interstitial F in a stack of monoclinic HfO2(010) between TiN(001) electrodes with 7.5 more O per nm², 0.6 Å from the electrode's outer plane at interface 1, 9.4×10¹³ per cm² / r²SCAN (remark: one site in one model; includes a wider rearrangement of the stack; not checked against measurements) / formation energy at the electrode's Fermi level (against F2 molecules): -2.72 eV